* the gas-phase dissociative electron attachment e⁻ + SiMe3Cl → SiMe3⁻ + Cl: CCSD(T)//ωB97X-D3(BJ) (remark: not checked against measurements) thermochemical threshold Eth(0 K) 4.12 eV
* loss of H⁻ from H2O2 on gas-phase electron attachment to leave neutral HO2, parent molecule: hydrogen peroxide: B2GP-PLYP-D3(BJ)//ωB97X-D3(BJ) (remark: not checked against measurements) thermochemical threshold Eth(0 K) 3.04 eV
* the gas-phase dissociative electron attachment e⁻ + LaI2(OH) → LaI2⁻ + OH: ωB97M-V//ωB97X-D3(BJ) (remark: not checked against measurements) thermochemical threshold Eth(0 K) 4.05 eV
* the gas-phase dissociative electron attachment e⁻ + GeMe2(NMe2) → GeMe2 + NMe2⁻: PBE0-D3(BJ)//ωB97X-D3(BJ) (remark: not checked against measurements; a structure keeps a stray imaginary mode) thermochemical threshold Eth(0 K) 1.63 eV
* gas-phase dissociative electron attachment e⁻ + Si(NMe2)3(OMe) → Si(NMe2)2(OMe) + NMe2⁻: r2SCAN-D4//ωB97X-D3(BJ) (remark: not checked against measurements) thermochemical threshold Eth(0 K) 3.48 eV
* gas-phase ion-pair formation e⁻ + InMe(OAc) → InMe⁺ + OAc⁻ + e⁻: PBE0-D3(BJ)//ωB97X-D3(BJ) (remark: not checked against measurements) thermochemical threshold Eth(0 K) 7.05 eV
* the gas-phase dissociative ionization e⁻ + SiMe3(NCO) → SiMe3 + NCO⁺ + 2 e⁻: CCSD(T)//ωB97X-D3(BJ) (remark: not checked against measurements) thermochemical threshold Eth(0 K) 17.07 eV
* gas-phase dissociative electron attachment e⁻ + SiMe3I → SiMe2I⁻ + CH3: CCSD(T)//ωB97X-D3(BJ) (remark: not checked against measurements) thermochemical threshold Eth(0 K) 2.01 eV
* electron ionization of gaseous Ru(C2H4)(CO) with neutral loss of Ru(C2H4) to leave CO⁺ and 2 free electrons: ωB97M-V//ωB97X-D3(BJ) (remark: not checked against measurements; a ground state's spin is unsure) thermochemical threshold Eth(0 K) 15.87 eV
* gas-phase dissociative ionization e⁻ + AlBr3(OMe2) → AlBr2(OMe2) + Br⁺ + 2 e⁻: B2GP-PLYP-D3(BJ)//ωB97X-D3(BJ) (remark: not checked against measurements) thermochemical threshold Eth(0 K) 16.21 eV
* gas-phase dissociative ionization e⁻ + IrCp(CO)(py) → Ir(CO)(py) + Cp⁺ + 2 e⁻, py: pyridine: PBE0-D3(BJ)//ωB97X-D3(BJ) (remark: not checked against measurements) thermochemical threshold Eth(0 K) 11.35 eV
* gas-phase dissociative ionization e⁻ + TiCl2(OEt) → TiCl2 + OEt⁺ (rearranged) + 2 e⁻: CCSD(T)//ωB97X-D3(BJ) (remark: not checked against measurements) thermochemical threshold Eth(0 K) 11.11 eV
* gas-phase ion-pair formation e⁻ + VO(OMe)2 → VO(OMe)⁻ + OCH3⁺ (rearranged) + e⁻: ωB97M-V//ωB97X-D3(BJ) (remark: not checked against measurements; unsure, as CCSD(T) disagrees) thermochemical threshold Eth(0 K) 10.05 eV
* gas-phase electron-impact dissociative ionization Rh(NO) + e⁻ → Rh⁺ + NO + 2e⁻: PBE0-D3(BJ)//ωB97X-D3(BJ) (remark: not checked against measurements; an atom's spin-orbit lowering may be too small) thermochemical threshold Eth(0 K) 9.95 eV
* the gas-phase dissociative ionization e⁻ + SiCpF2 → SiCpF + F⁺ + 2 e⁻: ωB97M-V//ωB97X-D3(BJ) (remark: not checked against measurements) thermochemical threshold Eth(0 K) 21.56 eV
* gas-phase dissociative ionization e⁻ + GeEtCl3 → GeEtCl2 + Cl⁺ + 2 e⁻: r2SCAN-D4//ωB97X-D3(BJ) (remark: not checked against measurements) thermochemical threshold Eth(0 K) 16.96 eV